DFT results

Crystal; Space group; Case; experiment; Theory; Remark; Result
Rb2Cd8As3P3; P2/m; -; -; SevenNet-l3i5 (machine-learned potential); -; "shear modulus (Hill average) 14.03 GPa; Young's modulus (Hill average) 36.34 GPa; highest zone-centre vibration of the computed cell 244.9 cm⁻¹; energy of mixing from RbCd4As3 and RbCd4P3 in the R-3m structure 4.433 meV/atom; Poisson's ratio (Hill average) 0.295; longitudinal speed of sound in a polycrystal 3.036 km/s"
Sn2Ge3S2Te3; Cm; -; -; PET-MAD-S 1.6 (machine-learned potential); -; "shear modulus (Hill average) 19.15 GPa; Young's modulus (Hill average) 47.01 GPa; Poisson's ratio (Hill average) 0.227; longitudinal speed of sound in a polycrystal 3.143 km/s; transverse speed of sound in a polycrystal 1.867 km/s; elastic Debye temperature 204.5 K"
W4GaS8; F-43m, No. 216; (001) face, 4.9-Å-thick slab; -; DFT-PBE; -; surface energy 0.43 J/m2
Ga2AlAs2Sb; P3m1, No. 156; Sn at the Al position, on 1 of 4 sublattice sites; -; DFT (LDA); -; substitution energy 1.28 eV
Cu2GaAlO4; C2/m, No. 12; (010) face, 4.4-Å-thick slab; -; DFT-PBE; -; "mean distance to the nearest neighbour 1.841 Å; distance between the film's outermost nuclei 3.093 Å; shortest distance between two atoms 1.769 Å"
Ti2N2O; Cmc21, No. 36; neutral N monovacancy, supercell size: 30 atoms; -; r2SCAN0; doubtful; calculated widest gap near the Fermi level 1.728 eV
cadmium tin diphosphide; P3m1, No. 156; (11-20) face, 8.3-Å-thick slab; CdSnP2 (chalcopyrite, I-42d): electron affinity 4.41 eV; WC; -; electron affinity 4.39 eV
Bi3SbS3Te3; Cm, No. 8; (010) face, 6.3-Å-thick slab; -; DFT-PBEsol; -; ionization energy 5.04 eV